DFT results

Task: estimate the DFT-r2SCAN result for BBi2Hf6 (space group #189).
Answer: ΔH_f -0.32 eV per atom